| formula | case | theory | remark | thermodynamic transition level ε(0/-1) relative to the valence band maximum at a hydrostatic volumetric strain of -1.5% [eV] | thermodynamic transition level ε(0/-1) relative to the valence band maximum at a hydrostatic volumetric strain of +1.5% [eV] | CTL (0/-1) referenced to the valence band edge, -2% in-plane biaxial strain on (001) [eV] | CTL (0/-1) referenced to the valence band edge, +2% in-plane biaxial strain on (001) [eV] | (0/-1) charge transition level above the VBM at -1% strain under uniaxial stress along [100], most favorable defect orientation [eV] | (0/-1) charge transition level above the VBM at +1% strain under uniaxial stress along [100], most favorable defect orientation [eV] |
|---|---|---|---|---|---|---|---|---|---|
| wurtzite AlN | pair made of a Be dopant on an Al site and a C dopant on a N site, most favourable atomic arrangement for each defect charge | HSE | a doubtful electronic state; not checked against measurements | 1.743 | 1.761 | 1.922 | 1.574 | 1.797 | 1.727 |